DFT results

1. hydroxylated α-quartz SiO2(10-10) with 7.6 vicinal silanols nm⁻², etch step (*O)2SiF2 + HCl(g) → (*O)SiClF2 + *OH (HCl breaking the Si-O back bond; once the site has reacted with 1 HF), 1.31 nm² cell: r2SCAN+rVV10 (remark: so low a frequency is only rough) TS imag. freq. (lower limit) 108 cm-1